Calculated properties

crystal, symmetry, case, theory, remark, result, experimental value
Sr2NiGe, R3m, "(11-20) surface, 10.5 Å film", HSE, doubtful: it includes the strain energy of another functional's geometry, surface energy σ 0.7 J m⁻², -
Ba3Sc2TaO9, P-3m1, "neutral Ba_{Sc} defect, supercell of 30 atoms", r2SCAN+SOC, -, D(E) averaged from about 0.4 eV below to about 0.4 eV above E_F 0.340 states/eV per atom, -
copper aluminum selenide (CuAlSe2), R3m, "(11-20) face, thickness t = 7.9 Å", GGA-PBEsol, -, CBM depth below vacuum 4.2 eV, -
ordered In0.625Ga0.375Se0.5S0.5, P3m1, "neutral V_{Ga} defect (site 2 of 3), 48-atom cell, chemical potentials of the pure elements", r2SCAN+D3(BJ), doubtful: it includes the strain energy of another functional's geometry, E_form 3.3 eV, -
TiCoNi2Al2, -, "(010)-oriented slab, roughly 12 angstroms thick, using the ordered phase's crystallographic axes, outermost aluminum atoms replaced by copper", GGA-PBEsol, -, electron work function 4.7 eV, -
Zr5Te4, I4/m, "(101) face, thickness t = 14.3 Å", SG4, doubtful: it includes the strain energy of another functional's geometry, surface energy σ 1.4 J m⁻², -
YbPb, P4/mmm, -, MS-PBEl, 4f levels left out, theoretical band gap 0.0 eV, -
Au4GeSb3, Pm-3m, -, r²SCAN, -, formation energy per atom 0.0 eV/atom, -
Sc4AgCu2Ga, R-3m, "(10-10) surface, 4.0 Å film", r²SCAN, -, theoretical band gap 0.0 eV, -
ordered Li3As0.5Sb0.5, P-6m2, -, GGA-PBEsol, -, static dielectric constant 13, -
ordered PbS0.2Se0.8, I4/m, -, rSCAN, doubtful: it includes the strain energy of another functional's geometry, formation energy per atom -0.7 eV/atom, -
Pt2PdNi6, P42/mnm, "(100) face, thickness t = 15.3 Å", r²SCAN, -, magnetic moment 0.7 Bohr magnetons per atom, -
Sc3ZnN2, P63/mmc, "Co_{Zn} defect, sublattice concentration 1/8", HISS, doubtful, total magnetic moment per cell 0.055 Bohr magnetons, -
Ba4AgIn, P4/mmm, "Cu_{Ag} defect, sublattice concentration 1/4", r²SCAN, -, substitution energy 0.7 eV, -
ZrW4Mo5, P4/mmm, "(101) face, thickness t = 6.2 Å", HISS, -, electron work function 3.8 eV, -
chalcopyrite zinc silicon diphosphide, I-42d, "Mg_{Zn} defect, sublattice concentration 1/8", HSE, doubtful, theoretical widest gap in the density of states around E_F 2.004 eV, "undoped ZnSiP2 (chalcopyrite, I-42d): band gap = 2.1 eV"
SnTe5, P2/m, -, r2SCAN+D3(BJ)-ATM, -, V/N 32 Å^3/atom, -
In2Po5, C2/m, "two-dimensional (2D) nanosheet, 1-layer slab", TASK, -, theoretical band gap 1.5 eV, -
AgCuSb, P4/nmm, "(100) face, thickness t = 12.5 Å", r²SCAN, -, surface energy σ 0.7 J m⁻², -
ordered Cd0.25Zn0.75Te, R3m, "(11-20) face, thickness t = 4.4 Å", HSE, -, valence band maximum below the vacuum level 5.9 eV, -
ScAgTe2, R3m, -, DFT-LDA, doubtful: it includes the strain energy of another functional's geometry, formation energy per atom -0.8 eV/atom, -
ordered Sr0.25Ca0.75Au, P4/mmm, "neutral V_{Ca} defect (site 2 of 3), 32-atom cell, chemical potentials of the pure elements", GGA-PBEsol, -, E_form 1.8 eV, -
YAu2Al4Si, P4/nmm, "Cu_{Au} defect (5-fold site), sublattice concentration 1/8", HSE, -, substitution energy 0.8 eV, -
CaLa2Zn, P4mm, -, PET-MAD-S 1.6 (machine-learned potential), -, bulk modulus B_0 25 GPa, -
ordered Cd0.75Hg0.25Se, Pmn21, "Au_{Hg} defect, sublattice concentration 1/4", PET-MAD-S 1.6 (machine-learned potential), -, substitution energy 1.3 eV, -
NbNiAl2, P4/mmm, -, PET-OMat-S (machine-learned potential), -, G_VRH 86.63 GPa; E_VRH 219.0 GPa; elastic constant C11 286.3 GPa; elastic constant C12 72.55 GPa; elastic constant C13 116.2 GPa; elastic constant C33 211.1 GPa, -
Hf2NiZnN, P4/nmm, "(100) face, thickness t = 10.2 Å", SevenNet-0 (machine-learned potential), -, surface energy σ 1.1 J m⁻², -
anti-ReO3 tricopper nitride, -, -, HSE, -, theoretical widest gap in the density of states around E_F 0.873 eV; theoretical ε(lowest unoccupied) − ε(highest occupied) 0.873 eV, band gap = 1.75 eV
K2HfH2F4, Amm2, -, optB86b-vdW, -, V/N 13 Å^3/atom, -
chromium(III) nitride (CrN), I4/mmm, "Pb_{Cr} defect, sublattice concentration 1/16", GGA-PBEsol, -, substitution energy 6.5 eV, -
Cs2CuAuBr6, I4/mmm, "K_{Cs} defect, sublattice concentration 1/8", GGA-PBEsol, -, theoretical widest gap in the density of states around E_F 1.254 eV; theoretical ε(lowest unoccupied) − ε(highest occupied) 0.533 eV, -
manganese gallium sulfide (MnGa2S4), I-4, -, DFT-LDA, -, largest local spin magnetic moment μ_spin 4.065 Bohr magnetons, -